Computed values

DFT (LDA) gives Mg+Sn co-substituted rocksalt GaN (cation-site fractions: 8.33% Mg, 8.33% Sn) (stress-free, one quasi-random Ga40Mg4Sn4N48 cell) (remark: not checked against measurements) a lattice constant a of 4.228 Å. DFT-r2SCAN gives Sr/Ge co-doped zinc-blende AlN (25% Sr and 25% Ge, as fractions of cation sites) (stress-free, one quasi-random Al24Sr12Ge12N48 cell) (remark: not checked against measurements) a lattice constant a of 4.683 Å. DFT (LDA) gives Sr/Sn co-doped zinc-blende GaN (4.17% Sr and 4.17% Sn, as fractions of cation sites) (stress-free, one quasi-random Ga44Sr2Sn2N48 cell) (remark: not checked against measurements) a lattice constant a of 4.516 Å. r²SCAN+rVV10 predicts that zincblende Zn0.67Mg0.33O with 4.17% In and 2.08% charge-compensating vacancies on the cation sublattice (stress-free, one quasi-random Zn29Mg16In2O48 cell) (remark: not checked against measurements) has a lattice constant a of 4.563 Å. r²SCAN+rVV10 predicts that layered hexagonal (held flat) BeO with Zn on 8.33% of the cation sites (stress-free, one quasi-random Be44Zn4O48 cell) (remark: not checked against measurements) has a lattice constant a of 2.738 Å and a lattice constant c of 5.124 Å. r²SCAN+rVV10 predicts that wz-ZnO with a cation-site Mn concentration of 4.17% (stress-free, one quasi-random Zn46Mn2O48 cell) (remark: not checked against measurements) has a lattice constant a of 3.231 Å and a lattice constant c of 5.204 Å. r²SCAN+rVV10 predicts that Ga-La co-doped h-BN-like AlN (8.33% Ga, 8.33% La of cation sites), constrained to be planar (stress-free, one quasi-random Al40Ga4La4N48 cell) (remark: not checked against measurements) has a lattice constant a of 3.370 Å and a lattice constant c of 4.362 Å. DFT-PBEsol predicts that Mg+W co-substituted rocksalt GaN (cation-site fractions: 6.25% Mg, 2.08% W) (stress-free, one quasi-random Ga44Mg3WN48 cell) (remark: not checked against measurements) has a lattice constant a of 4.234 Å. DFT (LDA) predicts that zinc blende GaN with Be on 4.17% of the cation sites and Ge on 4.17% of the cation sites (stress-free, one quasi-random Ga44Be2Ge2N48 cell) (remark: not checked against measurements) has a lattice constant a of 4.435 Å. DFT (LDA) predicts that perovskite CaTiO3 with 2 K at Ca sites and 2 Nb at Ti sites among 8 formula units (one quasi-random cell, stress-free, space group Cc, pseudocubic axes a ≤ b ≤ c) (remark: not checked against measurements) has a lattice constant a of 3.816 Å, a lattice constant b of 3.816 Å, a lattice constant c of 3.839 Å and a volume per formula unit of 55.90 Å³. DFT-PBEsol predicts that a superlattice of alternating (111) layers of perovskite CaTiO3 and CaHfO3 (2 and 2 cation planes in turn, stress-free, space group Pc, pseudocubic axes a ≤ b ≤ c) (remark: not checked against measurements) has a lattice constant a of 3.883 Å, a lattice constant b of 3.897 Å, a lattice constant c of 3.897 Å, a volume per formula unit of 58.95 Å³, a mean bond angle at the anions that join octahedra of 149.4 degrees and a largest deviation of a cell angle from 90° of 1.6 degrees. DFT-PBEsol predicts that nonpolar layered hexagonal AlN in which the layers are held flat and yttrium substitutes for 25% of the cations by filling neighboring basal layers in sequence (stress-free, Al36Y12N48 cell) (remark: not checked against measurements) has a lattice constant a of 3.590 Å and a lattice constant c of 4.256 Å. r²SCAN+rVV10 gives Li/Si co-doped zinc-blende AlN (2.08% Li and 4.17% Si, as fractions of cation sites) (stress-free, one quasi-random Al45Si2LiN48 cell) (remark: not checked against measurements) a lattice constant a of 4.360 Å. DFT-PBEsol predicts that rutile-structured TiO2 with 1 aluminum substituted for titanium and 1 interstitially incorporated hydrogen per 8 formula units (lowest arrangement found, (101) film clamped to the lattice of IrO2, space group P1, the ideal rutile cell's axes) (remark: not checked against measurements; for one orientation of the dopants; the film keeps a shear from its dopants' order) has a lattice constant a of 4.686 Å, a lattice constant b of 4.413 Å and a lattice constant c of 2.942 Å. r²SCAN+rVV10 gives polar orthorhombic (Pca2_1) Hf0.5Zr0.5O2, Mg on 3.12% of cation sites, compensating O vacancies on 1.56% of O sites, uncompensated O vacancies on 1.56% of O sites (stress-free, one quasi-random Zr16Hf15MgO62 cell) (remark: not checked against measurements) a lattice constant a of 5.227 Å, a lattice constant b of 5.040 Å and a lattice constant c of 5.069 Å. DFT-PBEsol gives Li+In co-substituted rocksalt ZnO (cation-site fractions: 16.7% Li, 16.7% In) (stress-free, one quasi-random Zn32Li8In8O48 cell) (remark: not checked against measurements) a lattice constant a of 4.315 Å. DFT-r2SCAN predicts that IrAl3 (P63/mmc) (Na3As-type structure) has a lattice constant a of 4.267 Å and a lattice constant c of 7.737 Å. In the lab, IrAl3 (P63/mmc) shows c = 7.756 Å (Na3As type). DFT-PBEsol gives Na+Y co-substituted rocksalt ZnO (cation-site fractions: 25% Na, 25% Y) (stress-free, one quasi-random Zn24Na12Y12O48 cell) (remark: not checked against measurements) a lattice constant a of 4.544 Å. DFT-PBEsol predicts that Li/Ga co-doped zinc-blende ZnO (25% Li and 25% Ga, as fractions of cation sites) (stress-free, one quasi-random Zn24Li12Ga12O48 cell) (remark: not checked against measurements) has a lattice constant a of 4.492 Å. r²SCAN+rVV10 predicts that Zn-Si co-doped h-BN-like AlN (16.7% Zn, 16.7% Si of cation sites), constrained to be planar (clamped to the wurtzite phase's (0001) plane at -3% biaxial strain, one quasi-random Al32Zn8Si8N48 cell) (remark: not checked against measurements) has a lattice constant a of 3.005 Å and a lattice constant c of 5.123 Å. DFT-PBEsol gives Mg-Ge co-doped h-BN-like GaN (8.33% Mg, 8.33% Ge of cation sites), constrained to be planar (stress-free, one quasi-random Ga40Mg4Ge4N48 cell) (remark: not checked against measurements) a lattice constant a of 3.329 Å and a lattice constant c of 4.647 Å. DFT (LDA) gives zinc blende GaN with Cr on 8.33% of the cation sites (stress-free, one quasi-random Ga44Cr4N48 cell) (remark: not checked against measurements) a lattice constant a of 4.456 Å. r²SCAN+rVV10 predicts that a perovskite BaZrO3 supercell of 8 formula units with 1 Zr replaced by In and 1 H added interstitially (lowest arrangement found, stress-free, space group Pm, pseudocubic axes a ≤ b ≤ c) (remark: not checked against measurements) has a lattice constant a of 4.181 Å, a lattice constant b of 4.214 Å, a lattice constant c of 4.215 Å, a volume per formula unit of 74.25 Å³, a mean bond angle at the anions that join octahedra of 172.7 degrees and a largest deviation of a cell angle from 90° of 0.2 degrees. DFT-HSE06 gives wurtzite Zn0.67Mg0.33O with Be on 4.17% of the cation sites (stress-free, one quasi-random Zn30Mg16Be2O48 cell) (remark: not checked against measurements) a lattice constant a of 3.231 Å and a lattice constant c of 5.144 Å.